Calculated properties

According to r2SCAN meta-GGA, Ga$_{3}$Ge$_{3}$RuSi$_{2}$AsO$_{8}$ in R3 has a volume of 14 Å^3/atom. According to HSE06 hybrid DFT, copper(I) vanadate (Cu$_{3}$VO$_{4}$) in Pmn2$_{1}$ has a volume of 12 Å^3/atom. At the r2SCAN meta-GGA level, ordered Mg$_{0.5}$Hg$_{0.5}$SiAs$_{2}$ in I-4 shows a volume of 24 Å^3/atom. According to r2SCAN meta-GGA, Ta$_{2}$InO$_{4}$F$_{3}$ in P4mm has a volume of 16 Å^3/atom. According to r²SCAN+rVV10, PtSi$_{2}$As$_{2}$ in P2$_{1}$/c has a volume of 18 Å^3/atom. According to r²SCAN+rVV10, CdTl$_{2}$O$_{2}$ in P-3m1 has a volume of 18 Å^3/atom. According to r²SCAN+rVV10, C$_{2}$H$_{2}$B$_{3}$N$_{3}$ in R3m has a volume of 8 Å^3/atom. At the HSE06 hybrid DFT level, ordered In$_{0.8}$Ga$_{0.2}$P in C2 shows a volume of 25 Å^3/atom.